DFT results

distrontium cuprate (Sr2CuO3) (Immm, orthorhombic), (001) facet, 6.4 Å thick | PBE+D3 (remark: doubtful) | average DOS within approximately ±0.2 eV of the Fermi level 0.115 states/eV per atom
TaTiSi2 (Cmmm, orthorhombic) | WC | average DOS within approximately ±0.2 eV of the Fermi level 0.544 states/eV per atom